[HSE06] Ba₂MnO₃ (C2/c): computed band gap = 3.17 eV